B3LYP-D4/C-PCM gives the second intermediate in the aqueous cleavage of the Si-P bond of Si(OH)3-PH2 (a cluster model of phosphorus-doped silicon) by water (3 further explicit waters, in pure water, associative path; at this point: with the bond broken and a new group on the center) a Si-P bond distance (bond to the leaving group) of 3.915 Å.
B3LYP-D4/C-PCM predicts that the second transition state in the aqueous cleavage of the Si-P bond of SiH2(OH)-PH2 (a cluster model of phosphorus-doped silicon) by NH2O⁻ (3 further explicit waters, etchant at 1 mol/L, associative path; at this point: Si-P breaks) has a Si-P bond distance (bond to the leaving group) of 3.201 Å and an absolute value of the imaginary frequency of 100 cm-1.
B3LYP-D4/C-PCM predicts that the first transition state in the aqueous oxidation of the Si-P bond of Si(OH)3-PH2 (a cluster model of phosphorus-doped silicon) by peracetic acid (3 further explicit waters, etchant at 1 mol/L, multistep oxidation; at this point: P-O forms, O-O breaks and H transfer) has a Si-P bond distance (bond to the leaving group) of 2.262 Å and an absolute value of the imaginary frequency of 501 cm-1.